HfH2(101) on ZnSb(010) was studied in r2SCAN+rVV10 with HSE06 band edges (remark: this method failed a lab check: a barrier's change between two metals on one substrate), where its Schottky barrier to the conduction band equals 0.38 eV and its Schottky barrier to the valence band equals 0.19 eV.